Calculated properties

| Compound | Symmetry | Method | R at λ = 450 nm [%] | R at λ = 550 nm [%] | R at λ = 633 nm [%] | R at λ = 650 nm [%] |
|---|---|---|---|---|---|---|
| Mg₃Zn₂In₂ | C2/m, no. 12 | r2SCAN | 81 | 79 | 74 | 74 |
| La₃PdZn | C2/m, no. 12 | r2SCAN | 58 | 64 | 63 | 64 |
| RuRh4Al5 | P4/mmm | r2SCAN | 43 | 45 | 50 | 51 |
| Zr₃Rh₂PdZnAl₂ | Amm2, no. 38 | r2SCAN | 52 | 58 | 57 | 58 |
| Ca₂Mg₃Au₂Ga | Cm, no. 8 | r2SCAN | 61 | 61 | 59 | 60 |
| LaIr₂Si₂ | I4/mmm, no. 139 | r2SCAN | 42 | 41 | 42 | 42 |
| Sr₅Zn₅Ga₂ | C2/m, no. 12 | r2SCAN | 47 | 53 | 64 | 65 |
| TiVMnFe | P4mm, no. 99 | r2SCAN | 49 | 50 | 50 | 51 |
| Ca₃Cu₂Al₉ | Immm, no. 71 | r2SCAN | 61 | 58 | 61 | 61 |
| Sc₂RuAl | Fm3̄m, no. 225 | r2SCAN | 44 | 48 | 44 | 43 |
| Ni₂ZnGe₂ | P3̄m1, no. 164 | r2SCAN | 48 | 55 | 56 | 55 |
| Sc₄Ni₂PtAu | R3̄m, no. 166 | r2SCAN | 31 | 38 | 43 | 45 |
| SnBF₄ | P2₁/c, no. 14 | r2SCAN | 37 | 38 | 30 | 29 |
| Sr₃Ni₄Ge₄ | I4̄3m, no. 217 | r2SCAN | 45 | 49 | 57 | 58 |
| ordered CaIn₁.₅Ga₀.₅ | Pmm2, no. 25 | r2SCAN | 53 | 66 | 72 | 71 |
| Au₇ZnIn₂Sb₂ | I4/mmm, no. 139 | r2SCAN | 69 | 80 | 81 | 81 |